Calculated properties

r2SCAN gives the (211) surface of FeZn7 (Fm-3m) a vacuum work function of 4.28 eV. r²SCAN+rVV10 predicts that the monoclinic Fe₂Se₃S (102) surface (P2₁) (no spin) has a surface energy of 1.34 J m-2. r2SCAN predicts that monoclinic CsPtIrTe₃ (C2/m) has a net magnetic moment μ of 0.00 μB per atom. HSE06 predicts that triclinic Mg₁₁Cu₂Sb₈ (P1̄) has a calculated VBM–CBM gap of 0.86 eV. r2SCAN predicts that cubic K₄ZnGa₁₂P₁₀ (I4̄3m) has a V/N of 20.6 Å³/atom. r²SCAN+rVV10 predicts that Zn4Sn2SeS3Cl8 (P2/c) has a theoretical density of 3.56 g/cm3, an E_hull (compound itself excluded from the hull) of 39 meV/atom and a cohesive energy of the solid of 3.08 eV per atom. r2SCAN predicts that tetragonal CuAlTe₂ (P4̄m2) has a bulk elastic modulus of 57 GPa. DD-RSH-CAM with spin-orbit coupling gives rhombohedral SrHgO₂ (R3̄m) a calculated VBM–CBM gap of 5.53 eV.